Calculated properties

Formula & Space group & System & Functional & Hole eff. mass (directional harmonic avg.) [m₀] \\
\hline
hexagonal PbMgSSe & No. 187 & cell parameters taken from PbCdSSe & PBE+D3(BJ) & 0.578 \\